Crystal & Space group & System & Functional & Remark & Energy of substitution [eV] \\
\hline
2H-tantalum disulfide & - & Ge$_\text{S}$, 1 out of 16 & vdW-DF3-opt1 & doubtful: it includes the strain energy of another functional's geometry & 2.82 \\
Ta$_2$Ba$_3$O$_8$ & R$\bar{3}$m, no. 166 & W$_\text{Ta}$, 1 out of 4 & r2SCAN+D3(BJ) & - & 3.91 \\
MnB$_2$ (manganese diboride) & P6/mmm, no. 191 & Ga$_\text{B}$, 1 out of 16 & HSE06 & doubtful: it includes the strain energy of another functional's geometry & 3.66 \\
2H-MoSe2 & P63/mmc & Na substituting for Mo, 1 in 8 & PET-OMat-S+D3(BJ) (machine-learned potential) & - & 3.69 \\